Simulation summary

gaseous In(C5Me5)Me2⁺, doublet, cation of: dimethyl(pentamethylcyclopentadienyl)indium
functional: ωB97X-D3(BJ)
lowest Hirshfeld spin population on one methyl ligand: 0.00
highest Hirshfeld spin population on one methyl ligand: 0.04

single Cu adatom on 1 ML pseudomorphic W/Ta(110)
functional: r²SCAN+rVV10
remark: not checked against measurements; the added element's arrangement is assumed
hopping diffusion barrier in the easiest direction: 0.350 eV

amorphous InGaZnO4 with 6.9 OH per nm², Cl atom (in AlClHO; bonded to Al) of the adsorbed product of the step O-AlCl2* + H2O → O-AlCl(OH)* + HCl (earlier: AlCl3 monomer binds at O-H and loses Cl as HCl), coverage 0.86 per nm²
functional: r²SCAN ΔSCF on r²SCAN+rVV10 geometries
remark: not checked against measurements; one small patch, and a learned potential made the glass; the surface is metastable, as it has a lower form; the product may have lower forms
core-level Cl 2p3/2 binding-energy shift (relative to Cl bonded to Al in gaseous AlCl3): -2.88 eV
initial-state part of the Cl 2p3/2 shift (relative to Cl bonded to Al in gaseous AlCl3): -2.04 eV
final-state (screening) part of the Cl 2p3/2 shift (relative to Cl bonded to Al in gaseous AlCl3): -0.84 eV

Ir(111)-(2×2) with 0.25 ML of O in fcc sites, C atom (bonded to H and 2 C, and to Ir of the surface; C-C 1.42 to 1.47 Å, C-surface Ir 2.30 Å; one of 2 alike) of intact adsorbed benzene, coverage 0.98 per nm²
functional: r²SCAN on r²SCAN+rVV10 geometries
remark: a bond of the surface opens
Bader charge of C (ground state): -0.14 e
Bader charge of C (with the core hole, counting its charge): -1.17 e
adsorbate's gain of Bader electrons with the core hole (which overstates the charge transfer): 0.86